Calculated properties

## RbK3S2 in P-4m2
GAM results
elastic constant C33: 33.13 GPa
elastic constant C44: 7.41 GPa
Hill-averaged Poisson ratio: 0.285
longitudinal wave speed c_L in a polycrystal: 3.820 km/s
polycrystalline transverse sound velocity: 2.096 km/s
Debye temperature Θ_D from the average sound velocity: 210.1 K